1. FeV2O5 [No. 63]: r2SCAN+U and PBEsol+U (remark: has imaginary modes) high-frequency dielectric constant 12.4, n 3.52, birefringence δ 1.175, R (below E_g) 0.310, electronic polarizability 16.9 Å³ per formula unit, highest polar longitudinal optical phonon frequency 718 cm⁻¹
2. Ca2N2Se [P-1]: r2SCAN and HSE06 high-frequency dielectric constant 5.47, ionic dielectric constant 6.96, n 2.34, birefringence δ 0.387, R (below E_g) 0.161, electronic polarizability 13.2 Å³ per formula unit
3. Sm2Bi2Ti3O12 [No. 139]: r²SCAN (remark: has imaginary modes) high-frequency dielectric constant 5.82, n 2.41, birefringence δ 0.077, R (below E_g) 0.171, electronic polarizability 34.6 Å³ per formula unit, highest polar longitudinal optical phonon frequency 839 cm⁻¹
4. Ba3CoO4 [No. 15]: HSE high-frequency dielectric constant 3.98, n 1.99, birefringence δ 0.076, R (below E_g) 0.110, electronic polarizability 17.7 Å³ per formula unit
5. SrCa(O2)2 [No. 12]: HSE high-frequency dielectric constant 2.95, n 1.72, birefringence δ 0.148, R (below E_g) 0.070, electronic polarizability 7.73 Å³ per formula unit
6. NiSbF5 [No. 2]: HSE high-frequency dielectric constant 2.59, n 1.61, birefringence δ 0.142, R (below E_g) 0.055, electronic polarizability 8.10 Å³ per formula unit
7. Rb3PO4 [No. 62]: HSE high-frequency dielectric constant 2.37, n 1.54, birefringence δ 0.005, R (below E_g) 0.045, electronic polarizability 11.4 Å³ per formula unit
8. HfSeS [P3m1]: HSE high-frequency dielectric constant 7.87, n 2.80, birefringence δ 0.819, R (below E_g) 0.225, electronic polarizability 11.9 Å³ per formula unit [experiment: HfSeS (CdI2 type, P-3m1): electronic permittivity = 9.8 (in the basal plane, 298 K, infrared reflectance)]
9. La2ScAlS6 [P21/c]: r²SCAN high-frequency dielectric constant 7.08, ionic dielectric constant 14.7, n 2.66, birefringence δ 0.046, R (below E_g) 0.206, electronic polarizability 34.8 Å³ per formula unit
10. BaSnS3 [No. 62]: HSE high-frequency dielectric constant 6.48, n 2.54, birefringence δ 0.191, R (below E_g) 0.190, electronic polarizability 18.8 Å³ per formula unit
11. FeInIrO6 [No. 163]: HSE high-frequency dielectric constant 9.88, n 3.14, birefringence δ 0.014, R (below E_g) 0.268, electronic polarizability 18.0 Å³ per formula unit
12. Na5Er4Si4O16F [No. 82]: r²SCAN high-frequency dielectric constant 2.95, ionic dielectric constant 8.30, n 1.72, birefringence δ 0.014, R (below E_g) 0.070, electronic polarizability 33.1 Å³ per formula unit
13. LiCaMgSiN3 [No. 12]: r²SCAN high-frequency dielectric constant 4.43, ionic dielectric constant 9.11, n 2.11, birefringence δ 0.065, R (below E_g) 0.127, electronic polarizability 10.3 Å³ per formula unit
14. CuGaOS [No. 14]: r²SCAN (remark: has imaginary modes) high-frequency dielectric constant 6.23, n 2.50, birefringence δ 0.106, R (below E_g) 0.183, electronic polarizability 10.2 Å³ per formula unit, highest polar longitudinal optical phonon frequency 696 cm⁻¹
15. TiNbSbO6 [No. 2]: HSE high-frequency dielectric constant 5.38, n 2.32, birefringence δ 0.127, R (below E_g) 0.158, electronic polarizability 15.7 Å³ per formula unit
16. Zn4InGaO7 [No. 194]: HSE high-frequency dielectric constant 3.76, n 1.94, birefringence δ 0.017, R (below E_g) 0.102, electronic polarizability 17.5 Å³ per formula unit